DFT results

GGA-PBEsol run on (001)-oriented VSiO3 surface (C2/c), 9.9 Å thick layer (remark: not the ground state) finished: surface energy per unit area = 0.87 J m⁻²
PET-OMAD-S (machine-learned potential) run on Hf3S4Te2 (P3m1), neutral Hf vacancy (site 3 of 3), 36-atom cell, from the pure elements (remark: doubtful: it includes the strain energy of another functional's geometry) finished: energy of formation = 4.61 eV
GGA-PBEsol run on NiLiH3 (Pm-3m), O replacing H (O_{H}), substituted fraction x = 1/24 finished: electronic density of states near the Fermi level (within about 0.4 eV) = 0.161 states/eV per atom
GGA-PBEsol run on CoPt3Ni3 (R3m), (11-20) surface, 4.0 Å film finished: electronic density of states near the Fermi level (within about 0.2 eV) = 1.547 states/eV per atom, spin polarization ratio near the Fermi energy = -66.80 %, maximum site-projected spin moment = 2.081 Bohr magnetons
SCAN+rVV10 run on ordered Sn2HgSeS0.5Te1.5 (Pm) (remark: doubtful: it includes the strain energy of another functional's geometry) finished: Sn4Hg2S3Te3–Sn4Hg2Se3Te3 mixing energy (Pm endmembers as reference) = -0.883 meV/atom
r2SCAN+SOC run on Y6CaSe8 (Fm-3m), neutral Ca monovacancy (V_{Ca}), pure-element reservoirs, 60-atom supercell (remark: doubtful) finished: energy of formation = 2.06 eV
HSE12 run on OsZrAs (P31m) finished: electronic density of states near the Fermi level (within about 0.4 eV) = 0.358 states/eV per atom
GGA-PBEsol run on copper metasilicate (Pmma), Pd replacing Cu (Pd_{Cu}), substituted fraction x = 1/6 (remark: not the ground state; doubtful) finished: maximum site-projected spin moment = 0.705 Bohr magnetons